DFT results

With scalar-relativistic MP2, we obtain for a neutral O atom interacting with a neutral Tl atom in vacuum (lowest-energy electronic solution found, vs. two non-interacting atoms) (remark: not checked against measurements; lacks spin-orbit coupling, which matters here) an interaction energy (0.8 Å apart) of 196.1 eV, an interaction energy (0.9 Å apart) of 120.1 eV, an interaction energy (1 Å apart) of 74.00 eV, an interaction energy (1.1 Å apart) of 44.50 eV, an interaction energy (1.2 Å apart) of 25.71 eV and an interaction energy (1.3 Å apart) of 13.83 eV.

Calculations on the reaction Ru(tmm)(CO)3 → Ru(tmm)(CO)3* (between the inhibitors; Ru(tmm)(CO)3 = tricarbonyl(trimethylenemethane)ruthenium) at a full inhibitor layer of ethanol (bound by EtOH → C2H5O* + ½ H2; 5.9 per nm²), less one molecule per cell, on bare molybdenum(110) (1.54 nm² surface unit cell) with rev-vdW-DF2//r2SCAN+rVV10 (remark: not checked against measurements; the inhibitors move aside, over an unknown barrier; the reference layer relaxed to a lower form) yield a reaction energy (from the separated reactants to the adsorbed products) of -3.34 eV.